When the reaction OH* + BuSH → SBu* + H2O (BuSH = butanethiol) on OH-terminated α-cristobalite SiO$_{2}$(101) (single silanols, 4.9 OH/nm²) (in-plane cell area 1.63 nm², pressure of the gas 10 Pa) is calculated with transition-state theory on r2SCAN+rVV10 (remark: this method missed its lab check on sticking probabilities), the Arrhenius parameter E$_{a}$ for the rate constant from the adsorbed state at 250 °C is 1.48 eV, the log10 of the first-order pre-exponential factor for reaction of the adsorbed species in s⁻¹ at 250 °C is 11.7, the lg(k/s⁻¹) for the reaction starting from the adsorbed state, 250 °C is -2.5, the log10 of the back-reaction rate constant in s⁻¹ at 250 °C is 9.2 and the lg of the reactive collision probability at the surface at 250 °C is -14.3.
When the reaction [C2H3O2]* + Mo(cht)(CO)3 → [C2H3O2]Mo(cht)(CO)2* + CO (Mo(cht)(CO)3 = tricarbonyl(cycloheptatriene)molybdenum) at a full inhibitor layer of acetic acid (bound by AcOH + NH2* → C2H3O2* + NH3; 4.3 per nm²), less one molecule per cell, on a-Si$_{3}$N$_{4}$ with an areal density of 4.3 per nm² for NH$_{2}$ and 4.3 per nm² for NH (in-plane cell area 1.16 nm², pressure of the gas 10 Pa) is calculated with transition-state theory on rev-vdW-DF2//r2SCAN+rVV10 (remark: not checked against measurements; an unconfirmed saddle; its edge-sharing tetrahedra may be unusually reactive; one patch of a glass that a learned potential made; the slab has a lower form; with estimated vibrations), the Arrhenius parameter E$_{a}$ for the rate constant from the adsorbed state at 250 °C is 1.64 eV, the lg(k/s⁻¹) for the reaction starting from the adsorbed state, 250 °C is -3.1, the log10 of the back-reaction rate constant in s⁻¹ at 250 °C is 6.0 and the lg of the reactive collision probability at the surface at 250 °C is -15.0.
When the reaction HfCp(NMe2)3 → C11H22HfN3* + H* (by C-H scission; HfCp(NMe2)3 = (cyclopentadienyl)tris(dimethylamido)hafnium) at a full inhibitor layer of 1,3-dimethylimidazol-2-ylidene (bound by IMe → C5H7N2* + ½ H2; 3.8 per nm²) on bare (0001) face of ruthenium (in-plane cell area 1.57 nm², pressure of the gas 10 Pa) is calculated with transition-state theory on optB88-vdW//r2SCAN+rVV10 (remark: not checked against measurements; from a constrained structure, not a true saddle; with estimated vibrations), the Arrhenius parameter E$_{a}$ for the rate constant from the adsorbed state at 250 °C is 3.85 eV, the lg(k/s⁻¹) for the reaction starting from the adsorbed state, 250 °C is -28.7 and the lg of the reactive collision probability at the surface at 250 °C is -40.6.